Relaxed structures from a DFT study of Cd on B's site beside a vacancy of N in free-standing monolayer h-BN

They can include metastable forms and reference structures, such as a clean host or a free molecule. Learned potentials proposed many of the starting structures, and made any amorphous part.

A slab (B80CdN80, charge -2), relaxed in HSE06:
161
Lattice="22.4557 0 0 -11.2278 19.4472 0 0 0 16" pbc="T T F"
B 9.97 -0.001 6.901
B 12.486 -0.001 6.899
N 9.969 1.439 6.934
N 12.488 1.439 6.932
N -1.248 12.258 6.946
N 1.249 12.258 6.949
B -2.499 12.975 6.944
B 0 12.976 6.925
B 2.5 12.975 6.948
N -2.499 14.413 6.91
N 0 14.416 6.887
N 2.5 14.413 6.912
B -3.754 15.132 6.936
B -1.251 15.134 6.885
B 1.252 15.134 6.886
B 3.755 15.132 6.938
N -3.754 16.57 6.914
N -1.251 16.573 6.868
N 1.252 16.573 6.868
N 3.754 16.57 6.914
B -2.509 17.291 6.888
B 0 17.292 6.868
B 2.51 17.291 6.887
N -2.509 18.731 6.896
N 0 18.732 6.879
N 2.509 18.731 6.893
N 5.016 18.728 6.948
B -3.774 19.445 6.934
B 3.775 19.445 6.93
N 7.446 1.439 6.968
N 15.01 1.438 6.962
N 17.546 1.437 7.049
B 6.166 2.145 7.026
B 16.291 2.144 7.018
B 8.702 2.15 6.97
B 11.228 2.152 6.953
B 13.755 2.15 6.965
N 8.715 3.592 7.011
N 11.228 3.593 6.996
N 13.742 3.592 7.005
N 16.255 3.59 7.045
B 7.454 4.304 7.048
B 9.97 4.307 7.023
B 12.487 4.307 7.02
B 15.003 4.304 7.038
N -2.496 10.098 7.022
N 0 10.104 7.021
N 2.497 10.099 7.031
B -3.745 10.812 7.017
B -1.248 10.818 6.996
B 1.249 10.818 7
B 3.745 10.812 7.027
N -3.745 12.251 6.982
N 3.746 12.251 6.99
B -4.997 12.971 7.015
B 4.998 12.97 7.021
N -4.996 14.407 6.994
N 4.997 14.407 6.997
B -5.016 17.289 6.968
B 5.017 17.289 6.966
N -5.015 18.728 6.952
B -6.29 19.439 7.035
B 6.291 19.439 7.03
N 4.911 1.437 7.056
B 3.6 2.129 7.139
B 18.857 2.129 7.131
N 3.692 3.588 7.143
N 6.202 3.591 7.055
N 18.765 3.588 7.134
B 4.939 4.298 7.104
B 17.517 4.298 7.093
N 7.47 5.75 7.076
N 9.975 5.75 7.063
N 12.481 5.75 7.059
N 14.986 5.75 7.065
N 4.969 5.752 7.111
N 17.488 5.752 7.098
B -3.723 6.478 7.118
B 3.724 6.478 7.13
B 6.217 6.468 7.096
B 8.721 6.468 7.084
B 11.228 6.469 7.081
B 13.736 6.468 7.076
B 16.24 6.468 7.083
N -3.736 7.928 7.085
N 3.737 7.928 7.098
N 6.23 7.915 7.098
N 8.728 7.911 7.114
N 11.228 7.91 7.122
N 13.728 7.911 7.105
N 16.226 7.915 7.084
N -1.248 7.951 7.108
N 1.248 7.951 7.113
B -4.983 8.641 7.073
B 4.984 8.641 7.087
B 7.479 8.635 7.112
B 9.978 8.634 7.14
B 12.478 8.634 7.136
B 14.978 8.635 7.101
B -2.494 8.656 7.073
B 0 8.662 7.083
B 2.495 8.656 7.082
N -4.989 10.085 7.051
N 4.989 10.085 7.063
N 7.484 10.077 7.124
N 14.972 10.077 7.114
B -6.238 10.804 7.079
B 6.239 10.804 7.09
N -6.239 12.242 7.073
N 6.24 12.242 7.081
B 14.966 12.967 7.15
B -6.252 15.13 7.07
B 6.253 15.13 7.072
N -6.25 16.563 7.055
N 6.251 16.563 7.053
N -7.507 18.722 7.141
N 7.508 18.722 7.136
N 2.333 1.428 7.234
N 20.124 1.428 7.228
B -2.449 4.312 7.202
B 2.449 4.312 7.21
N -2.479 5.773 7.167
N 0 5.814 7.214
N 2.48 5.773 7.175
B -1.245 6.507 7.169
B 1.246 6.507 7.174
N 9.98 10.073 7.184
N 12.477 10.073 7.181
B 8.733 10.803 7.175
B 11.228 10.802 7.221
B 13.723 10.803 7.169
N 8.734 12.238 7.214
N 13.722 12.239 7.21
B 7.49 12.967 7.155
N -7.488 14.398 7.164
N 7.488 14.398 7.167
B -7.514 17.288 7.194
B 7.515 17.288 7.191
B -0.987 2.163 7.319
B 0.988 2.163 7.321
N -1.207 3.627 7.281
N 1.207 3.627 7.285
B 0 4.374 7.265
N 11.228 12.235 7.295
B 9.984 12.973 7.308
B 12.473 12.973 7.306
B -8.738 15.132 7.316
B 8.739 15.132 7.316
N 9.982 14.399 7.406
N 12.475 14.399 7.406
N -8.732 16.549 7.373
N 8.733 16.549 7.372
B -8.789 19.413 7.445
B 8.79 19.413 7.439
B 11.228 15.154 7.529
N 11.228 16.559 7.748
B -9.956 17.318 7.728
B 9.957 17.318 7.725
N -9.844 18.684 7.959
N 9.845 18.685 7.953
Cd -0.001 0.582 9.132

A slab (B80CdN80, charge +1, net moment 1 μB), relaxed in rev-vdW-DF2:
161
Lattice="22.5838 0 0 -11.2919 19.5581 0 0 0 16" pbc="T T F"
B 10.044 -0.001 7.319
B 12.54 -0.001 7.317
N 10.042 1.45 7.32
N 12.542 1.45 7.316
B 11.292 2.179 7.32
N 11.292 3.629 7.346
B 0 17.379 7.335
N 0 18.829 7.307
B 7.549 0 7.418
B 15.034 0 7.411
N 7.545 1.451 7.421
N 15.039 1.45 7.41
B 8.794 2.178 7.371
B 13.79 2.178 7.362
N 8.789 3.628 7.394
N 13.795 3.628 7.382
B 10.041 4.355 7.382
B 12.542 4.355 7.375
N 10.039 5.805 7.423
N 12.544 5.805 7.415
B 11.292 6.532 7.439
N -2.506 14.477 7.443
N 0 14.476 7.418
N 2.506 14.477 7.45
B -1.252 15.202 7.402
B 1.252 15.202 7.405
N -3.754 16.653 7.438
N -1.252 16.651 7.358
N 1.251 16.651 7.359
N 3.754 16.652 7.44
B -2.502 17.378 7.376
B 2.502 17.378 7.376
N -2.498 18.829 7.354
N 2.498 18.829 7.35
B 6.304 2.179 7.527
B 16.28 2.178 7.513
N 6.288 3.628 7.536
N 16.296 3.628 7.518
B 7.54 4.355 7.468
B 15.045 4.355 7.451
N 7.534 5.803 7.492
N 15.05 5.803 7.474
B 8.787 6.529 7.472
B 13.797 6.529 7.458
B 16.301 6.526 7.537
N 8.786 7.978 7.514
N 11.292 7.979 7.492
N 13.798 7.978 7.5
N 16.306 7.973 7.545
B 10.04 8.704 7.529
B 12.544 8.704 7.521
B 15.052 8.701 7.533
N -3.762 12.306 7.524
N -1.254 12.302 7.504
N 1.253 12.302 7.51
N 3.761 12.306 7.537
B -5.015 13.032 7.544
B -2.508 13.028 7.489
B 0 13.028 7.476
B 2.507 13.028 7.497
N -5.013 14.48 7.532
N 5.012 14.48 7.541
B -3.758 15.204 7.468
B 3.758 15.204 7.474
B -5.001 17.378 7.517
B 5 17.378 7.516
N -4.988 18.829 7.504
N 4.988 18.828 7.497
N 17.524 1.45 7.639
B 5.041 4.354 7.642
B 17.544 4.354 7.623
N 5.028 5.798 7.626
N 17.556 5.798 7.605
B 6.283 6.526 7.558
N -3.767 7.963 7.627
N 3.767 7.963 7.646
N 6.278 7.973 7.566
B -2.51 8.683 7.641
B 5.022 8.692 7.597
B 7.532 8.701 7.552
B 17.562 8.692 7.577
N -5.019 10.139 7.563
N -2.508 10.129 7.585
N 0 10.126 7.604
N 2.508 10.129 7.598
N 5.02 10.139 7.583
N 7.531 10.148 7.582
N 15.053 10.149 7.565
N 10.039 10.153 7.589
N 12.545 10.153 7.583
B -6.275 10.866 7.568
B -3.763 10.859 7.557
B -1.253 10.853 7.565
B 1.253 10.854 7.571
B 3.763 10.859 7.572
B 6.275 10.866 7.586
B 8.785 10.876 7.613
B 11.292 10.881 7.625
B 13.799 10.877 7.602
N -6.272 12.314 7.581
N 6.272 12.314 7.596
B -7.525 13.042 7.643
B 5.015 13.032 7.557
B -6.264 15.203 7.614
B 6.264 15.203 7.62
N -6.254 16.652 7.629
N 6.254 16.652 7.629
B 6.222 19.554 7.641
N 5.06 1.45 7.652
B 3.775 6.52 7.688
B 18.81 6.52 7.67
N -1.255 7.951 7.709
N 1.255 7.951 7.716
B 0 8.68 7.68
B 2.51 8.683 7.655
N 8.785 12.326 7.673
N 11.292 12.329 7.708
N 13.799 12.326 7.663
B 7.525 13.042 7.654
B 10.04 13.056 7.743
B 12.544 13.056 7.739
N -7.521 14.488 7.688
N 7.521 14.487 7.695
B -6.222 19.554 7.65
B 3.833 2.182 7.827
B 18.751 2.182 7.813
N 3.79 3.627 7.785
N 18.794 3.627 7.769
N -2.519 5.79 7.785
N 2.519 5.79 7.798
B -1.259 6.508 7.801
B 1.258 6.508 7.808
B -8.771 15.213 7.822
B 8.77 15.213 7.825
B -7.495 17.373 7.799
B 7.495 17.373 7.796
N -7.449 18.824 7.826
N 7.449 18.824 7.818
B 2.542 4.353 7.889
B 20.042 4.353 7.877
N 0 5.77 7.889
N 10.038 14.505 7.853
N 12.546 14.505 7.851
N -8.755 16.655 7.925
N 8.755 16.655 7.924
B 0 4.336 8.036
B 11.292 15.248 7.951
N 2.605 1.449 8.087
N 19.978 1.45 8.076
N -1.281 3.617 8.078
N 1.28 3.617 8.084
N 11.292 16.692 8.141
B -8.663 19.521 8.128
B 8.663 19.521 8.119
B 1.417 2.217 8.242
B 21.166 2.217 8.236
B -9.997 17.393 8.186
B 9.996 17.393 8.183
N 9.829 18.787 8.445
N -9.83 18.787 8.451
Cd -0.001 0.642 8.693

A slab (B80CdN80), relaxed in rev-vdW-DF2:
161
Lattice="22.5838 0 0 -11.2919 19.5581 0 0 0 16" pbc="T T F"
B 10.043 -0.002 7.337
B 12.54 -0.002 7.333
N 10.043 1.451 7.339
N 12.541 1.451 7.334
B 11.292 2.18 7.34
N 0 18.827 7.318
B 8.796 2.179 7.405
B 13.788 2.179 7.396
N 8.791 3.63 7.434
N 11.292 3.631 7.374
N 13.793 3.63 7.424
B 10.041 4.358 7.419
B 12.543 4.358 7.414
N 0 14.471 7.449
B -1.252 15.199 7.434
B 1.253 15.199 7.433
N -1.251 16.648 7.38
N 1.251 16.648 7.377
B -2.502 17.376 7.41
B 0 17.376 7.35
B 2.502 17.376 7.404
N -2.496 18.827 7.382
N 2.496 18.827 7.374
N 7.55 1.45 7.471
N 15.034 1.45 7.458
B 7.542 4.356 7.525
B 15.043 4.356 7.512
N 10.04 5.808 7.472
N 12.544 5.808 7.467
N 15.048 5.805 7.541
B 8.789 6.533 7.531
B 11.292 6.535 7.495
B 13.795 6.533 7.523
B -2.506 13.026 7.542
B 0 13.023 7.518
B 2.506 13.026 7.543
N -2.504 14.473 7.487
N 2.505 14.473 7.486
B -3.757 15.201 7.522
B 3.757 15.201 7.519
N -3.752 16.65 7.489
N 3.752 16.649 7.483
B -3.74 19.556 7.468
B 3.741 19.556 7.457
B 6.309 2.178 7.603
B 16.276 2.178 7.588
N 6.293 3.629 7.608
N 16.292 3.629 7.592
N 7.536 5.805 7.553
B 6.284 6.527 7.627
B 16.3 6.528 7.615
N 6.279 7.974 7.638
N 8.787 7.981 7.583
N 11.292 7.983 7.562
N 13.797 7.981 7.575
N 16.305 7.974 7.627
B 7.533 8.704 7.625
B 10.04 8.71 7.604
B 12.544 8.71 7.6
B 15.051 8.704 7.616
N -5.019 10.138 7.646
B -3.762 10.857 7.63
B -1.253 10.85 7.626
B 1.254 10.85 7.628
B 3.762 10.857 7.636
N -3.76 12.303 7.591
N -1.253 12.297 7.555
N 1.253 12.297 7.556
N 3.76 12.303 7.593
B -5.015 13.032 7.618
B 5.015 13.032 7.619
N -5.009 14.479 7.602
N 5.01 14.478 7.6
B -5 17.375 7.59
B 5 17.375 7.58
N -4.981 18.827 7.579
N 4.982 18.827 7.566
N 17.51 1.45 7.741
B 5.045 4.354 7.726
B 17.539 4.354 7.711
N 5.031 5.799 7.702
N 17.553 5.799 7.689
N -3.767 7.962 7.709
N 3.767 7.962 7.719
B -2.51 8.679 7.718
B 0 8.675 7.748
B 2.51 8.679 7.724
B 5.022 8.692 7.669
B 17.562 8.692 7.66
N -2.508 10.126 7.656
N 0 10.121 7.665
N 2.508 10.126 7.66
N 5.019 10.138 7.653
N 7.531 10.151 7.66
N 10.039 10.157 7.674
N 12.545 10.157 7.672
N 15.053 10.151 7.654
B -6.274 10.869 7.654
B 6.274 10.869 7.66
B 8.786 10.883 7.697
B 11.292 10.888 7.717
B 13.798 10.883 7.694
N -6.271 12.315 7.665
N 6.271 12.315 7.668
B -7.525 13.046 7.733
B 7.526 13.046 7.734
B -6.262 15.205 7.697
B 6.262 15.205 7.693
N -6.247 16.651 7.715
N 6.247 16.65 7.707
B 6.214 19.552 7.739
N 5.074 1.451 7.758
B 3.775 6.517 7.766
B 18.809 6.517 7.755
N -1.254 7.946 7.783
N 1.254 7.946 7.787
N 8.785 12.33 7.761
N 11.292 12.334 7.808
N 13.799 12.33 7.759
B 10.039 13.066 7.84
B 12.545 13.066 7.84
N -7.519 14.49 7.778
N 7.519 14.49 7.776
B -6.214 19.552 7.753
B 3.848 2.181 7.945
B 18.736 2.181 7.93
N 3.798 3.628 7.884
N 18.786 3.628 7.87
N -2.521 5.786 7.868
N 2.521 5.787 7.877
B -1.258 6.501 7.878
B 1.258 6.501 7.882
B -8.77 15.221 7.921
B 8.77 15.221 7.918
B -7.491 17.372 7.904
B 7.491 17.372 7.895
N -7.434 18.822 7.945
N 7.435 18.822 7.932
B 2.544 4.347 7.977
B 20.04 4.347 7.967
N 0 5.762 7.964
N 10.037 14.511 7.951
N 12.547 14.511 7.952
N -8.749 16.658 8.035
N 8.749 16.658 8.029
B 0 4.322 8.113
B 11.292 15.257 8.056
N 2.629 1.453 8.212
N 19.955 1.453 8.2
N -1.285 3.61 8.16
N 1.285 3.61 8.165
B 8.652 19.518 8.241
B 1.427 2.203 8.332
B 21.156 2.203 8.324
N 11.292 16.701 8.256
B -9.99 17.406 8.3
B 9.99 17.406 8.295
B -8.652 19.518 8.252
N -9.825 18.799 8.543
N 9.824 18.8 8.535
Cd -0.001 0.643 8.682

A slab (B80CdN80, charge -1, net moment 1 μB), relaxed in rev-vdW-DF2:
161
Lattice="22.5838 0 0 -11.2919 19.5581 0 0 0 16" pbc="T T F"
B 7.508 -0.002 7.047
B 10.03 0 7.006
B 12.553 -0.001 7.006
N 10.029 1.449 7.039
N 12.555 1.449 7.035
B -1.258 15.216 7.041
N -3.773 16.661 7.042
N -1.258 16.664 6.998
N 1.258 16.663 7.011
B -2.52 17.386 7.007
B 0 17.387 6.993
B 2.519 17.386 7.025
N -2.519 18.836 7.004
N 0 18.836 6.988
N 2.519 18.835 7.009
B 3.784 19.555 7.048
N 7.501 1.449 7.086
N 15.083 1.448 7.074
B 8.763 2.168 7.088
B 11.292 2.169 7.061
B 13.821 2.167 7.074
B 16.356 2.163 7.142
N 11.292 3.618 7.119
N 13.813 3.617 7.124
B -2.513 13.044 7.133
B 0 13.045 7.132
N -2.513 14.491 7.074
N 0 14.492 7.067
N 2.512 14.49 7.112
B -3.773 15.214 7.086
B 1.258 15.215 7.059
B 3.772 15.214 7.13
N 3.772 16.661 7.074
B -5.037 17.384 7.094
B 5.037 17.383 7.12
N -5.034 18.834 7.072
N 5.034 18.832 7.081
N 4.966 1.448 7.203
N 17.618 1.447 7.187
B 6.228 2.164 7.165
N 6.25 3.616 7.219
N 8.771 3.618 7.15
N 16.334 3.616 7.178
B 7.509 4.337 7.212
B 10.031 4.339 7.167
B 12.553 4.339 7.151
B 15.075 4.337 7.171
B 17.594 4.333 7.244
N 10.034 5.788 7.237
N 12.55 5.788 7.216
N 15.065 5.788 7.218
B 13.808 6.512 7.243
N -2.51 10.15 7.242
B -3.767 10.871 7.225
B -1.256 10.874 7.22
B 1.255 10.875 7.244
N -3.766 12.318 7.179
N -1.256 12.321 7.156
N 1.255 12.321 7.18
N 3.765 12.318 7.238
B -5.024 13.042 7.2
B 2.512 13.044 7.176
N -5.024 14.487 7.157
N 5.022 14.486 7.214
B -6.284 15.213 7.229
N -6.282 16.656 7.196
N 6.281 16.655 7.23
B 6.303 19.549 7.167
B -6.303 19.551 7.167
B 3.68 2.156 7.316
B 18.904 2.155 7.295
N 3.732 3.615 7.335
N 18.853 3.614 7.297
B 4.991 4.334 7.292
N 5.006 5.789 7.325
N 7.519 5.788 7.271
N 17.578 5.789 7.264
B -3.755 6.518 7.303
B 6.263 6.512 7.313
B 8.776 6.512 7.283
B 11.292 6.512 7.26
B 16.322 6.512 7.251
N -3.761 7.971 7.288
N -1.256 7.985 7.332
N 3.761 7.971 7.345
N 6.269 7.963 7.339
N 8.78 7.961 7.339
N 11.292 7.961 7.328
N 13.804 7.962 7.296
N 16.314 7.964 7.273
B -5.016 8.692 7.273
B -2.51 8.702 7.289
B 0 8.705 7.319
B 2.51 8.702 7.331
B 5.016 8.692 7.338
B 12.548 8.689 7.343
B 15.058 8.689 7.297
N -5.019 10.142 7.258
N 2.509 10.15 7.287
N 5.018 10.142 7.324
N 15.056 10.138 7.322
N -0.001 10.153 7.261
B -6.275 10.867 7.283
B 3.766 10.871 7.284
B 6.274 10.866 7.346
N -6.275 12.313 7.271
N 6.274 12.313 7.334
B 5.023 13.041 7.262
B 15.052 13.041 7.344
N -7.53 14.483 7.342
B 6.282 15.212 7.276
B -7.544 17.381 7.342
N -7.531 18.828 7.286
N 7.531 18.826 7.292
N 2.407 1.442 7.445
N 20.177 1.442 7.434
B -2.487 4.344 7.38
B 2.487 4.345 7.412
N -2.501 5.801 7.357
N -0.001 5.826 7.425
N 2.5 5.802 7.396
B -1.255 6.536 7.377
B 1.254 6.537 7.398
B 3.755 6.519 7.357
N 1.255 7.985 7.354
B 7.525 8.689 7.353
B 10.036 8.688 7.364
N 7.528 10.138 7.377
N 10.037 10.136 7.422
N 12.547 10.136 7.402
B 8.784 10.867 7.42
B 13.8 10.868 7.383
N 13.799 12.314 7.42
B 7.531 13.041 7.395
N 7.529 14.482 7.388
B 7.544 17.38 7.362
B -1.121 2.189 7.532
B 1.12 2.189 7.542
N -1.23 3.638 7.474
N 1.229 3.639 7.49
B 0 4.384 7.469
B 11.292 10.867 7.451
N 8.784 12.313 7.457
N 11.292 12.311 7.523
B 10.04 13.049 7.536
B 12.544 13.049 7.518
B -8.785 15.217 7.494
B 8.785 15.216 7.522
N -8.776 16.648 7.541
N 10.039 14.489 7.618
N 12.546 14.489 7.602
N 8.777 16.648 7.559
B -8.788 19.519 7.622
B 8.789 19.519 7.618
B 11.293 15.242 7.722
N 11.293 16.67 7.926
B -10.002 17.407 7.901
B 10.005 17.408 7.905
N -9.858 18.789 8.136
N 9.862 18.791 8.129
Cd 0 0.585 9.012

A slab (B80CdN80, charge -2), relaxed in rev-vdW-DF2:
161
Lattice="22.5838 0 0 -11.2919 19.5581 0 0 0 16" pbc="T T F"
B 7.495 -0.002 6.932
B 10.026 0 6.894
B 12.557 0 6.894
B 15.089 -0.002 6.932
N 10.025 1.448 6.937
N 12.559 1.448 6.937
B 0 13.051 6.94
N -2.514 14.496 6.919
N 0 14.498 6.888
N 2.514 14.496 6.919
B -3.777 15.219 6.947
B -1.259 15.221 6.883
B 1.259 15.221 6.883
B 3.777 15.219 6.947
N -3.777 16.665 6.915
N -1.259 16.668 6.859
N 1.259 16.668 6.859
N 3.777 16.665 6.916
B -2.524 17.39 6.881
B 0 17.391 6.856
B 2.524 17.39 6.881
N -2.524 18.838 6.888
N 0 18.839 6.869
N 2.524 18.838 6.888
N 7.488 1.448 6.973
N 15.096 1.448 6.973
B 6.201 2.158 7.038
B 8.751 2.164 6.981
B 11.292 2.165 6.964
B 13.833 2.164 6.981
B 16.383 2.158 7.038
N 8.764 3.614 7.037
N 11.292 3.614 7.023
N 13.82 3.614 7.036
B -1.256 10.881 7.037
B 1.256 10.881 7.037
N -3.767 12.322 7.021
N -1.256 12.328 6.97
N 1.256 12.328 6.971
N 3.767 12.322 7.021
B -2.514 13.049 6.967
B 2.514 13.049 6.967
N -5.025 14.49 7.02
N 5.025 14.49 7.021
B -5.046 17.388 6.972
B 5.046 17.388 6.973
N -5.045 18.835 6.953
N 5.045 18.835 6.953
B -6.328 19.551 7.04
B 6.328 19.551 7.039
N 4.938 1.446 7.065
N 17.646 1.446 7.065
N 6.237 3.612 7.081
N 16.347 3.612 7.08
B 4.968 4.324 7.139
B 7.496 4.33 7.08
B 10.027 4.333 7.058
B 12.557 4.333 7.058
B 15.088 4.33 7.08
B 17.616 4.324 7.139
N 7.513 5.783 7.123
N 10.032 5.783 7.114
N 12.552 5.783 7.114
N 15.071 5.783 7.123
B 6.252 6.506 7.147
B 8.771 6.506 7.14
B 11.292 6.506 7.141
B 13.813 6.506 7.139
B 16.332 6.506 7.146
B -5.012 8.692 7.142
B -2.508 8.707 7.135
B 0 8.713 7.14
B 2.508 8.707 7.135
B 5.012 8.692 7.142
N -5.017 10.143 7.115
N 5.017 10.143 7.115
N -2.51 10.157 7.075
N 0 10.163 7.066
N 2.51 10.157 7.075
B -6.274 10.867 7.145
B -3.766 10.875 7.069
B 3.766 10.875 7.07
B 6.274 10.867 7.145
N -6.275 12.313 7.13
N 6.275 12.313 7.13
B -5.026 13.045 7.055
B 5.026 13.045 7.056
B -6.288 15.217 7.1
B 6.288 15.217 7.101
N -6.288 16.659 7.072
N 6.288 16.659 7.072
N 2.347 1.439 7.244
N 20.237 1.439 7.244
B 3.622 2.144 7.152
B 18.962 2.144 7.152
N 3.712 3.61 7.173
N 18.871 3.61 7.173
N -2.493 5.807 7.229
N 2.493 5.807 7.23
N 4.997 5.786 7.158
N 17.587 5.786 7.158
B -3.744 6.516 7.183
B -1.252 6.545 7.235
B 1.252 6.545 7.236
B 3.744 6.516 7.183
N -3.758 7.974 7.153
N -1.255 7.998 7.173
N 1.255 7.998 7.173
N 3.758 7.974 7.154
N 6.265 7.961 7.156
N 8.778 7.957 7.179
N 11.292 7.956 7.194
N 13.806 7.957 7.179
N 16.319 7.961 7.156
B 7.521 8.685 7.176
B 10.035 8.684 7.213
B 12.549 8.684 7.213
B 15.063 8.685 7.176
N 7.526 10.136 7.19
N 15.058 10.136 7.189
B 8.783 10.865 7.246
B 13.801 10.865 7.246
B 7.533 13.043 7.209
B 15.051 13.043 7.209
N -7.531 14.482 7.211
N 7.531 14.482 7.212
B -7.558 17.388 7.212
B 7.558 17.388 7.212
N -7.552 18.83 7.151
N 7.552 18.83 7.151
B -0.994 2.174 7.341
B 0.994 2.174 7.342
N -1.214 3.647 7.323
N 1.214 3.647 7.323
B -2.463 4.338 7.25
B 2.463 4.338 7.251
B 0 4.4 7.314
N 0 5.848 7.277
N 10.036 10.131 7.262
N 12.548 10.131 7.262
B 11.292 10.864 7.301
N 8.783 12.31 7.281
N 13.8 12.31 7.281
N 11.292 12.306 7.373
B 10.04 13.048 7.378
B 12.544 13.048 7.378
B -8.788 15.22 7.363
B 8.788 15.22 7.363
N -8.783 16.646 7.406
N 8.783 16.646 7.406
N 10.038 14.483 7.467
N 12.546 14.483 7.467
B -8.839 19.527 7.454
B 8.839 19.527 7.454
B 11.292 15.242 7.588
N 11.292 16.658 7.795
B -10.015 17.421 7.762
B 10.015 17.421 7.761
N -9.902 18.798 7.972
N 9.903 18.798 7.971
Cd 0 0.608 9.144
